{"compound": "amorphous InGaZnO4 (cooled at 3 K/ps)", "system": "Zn atom (bonded to 4 O at 1.89 to 2.04 Å), defect-free, quenched sample 5", "method": "HSE06 on r²SCAN geometries", "remark": "such values missed their lab check; a learned potential made the glass", "quadrupole coupling C_Q of ⁶⁷Zn [MHz]": 17.9}
{"compound": "gas-phase ligand exchange between SiCl(CH₃)₃ and Al(CH₃)₃ to form Si(CH₃)₄ and Al(CH₃)₂Cl", "method": "ωB97X-D3(BJ)", "activation entropy at 298 K and 1 bar (from separated reactants, singlet path) [J/(mol K)]": -189.9, "zero-point contribution to the activation enthalpy (from separated reactants, singlet path) [kJ/mol]": 9.5}
{"compound": "entrance-channel complex of the gas-phase Al(CH₃)₃ + Si(OH)₂(OSiH₃)₂ → Al(OSi(OH)(OSiH₃)₂)(CH₃)₂ + CH₄ reaction", "system": "singlet; second reactant: a molecular model of a geminal silanol; surface modeled: silica", "method": "PBE0-D3(BJ)//ωB97X-D3(BJ)", "remark": "not checked against measurements", "enthalpy at 298 K relative to the separated reactants [kJ/mol]": -78.4}
{"compound": "gaseous BCl(NEt2)", "system": "name: chloro(diethylamido)boron", "method": "ωB97M-V//ωB97X-D3(BJ)", "B 2p share of the extra electron's orbital in the relaxed anion [%]": 41, "B 2s share of the extra electron's orbital in the relaxed anion [%]": 36, "Cl 3p share of the extra electron's orbital in the relaxed anion [%]": 9, "share of the extra electron's orbital in the relaxed anion that lies outside the free atoms' occupied shells [%]": 7, "root-mean-square radius of the extra electron's orbital in the relaxed anion [Å]": 1.8}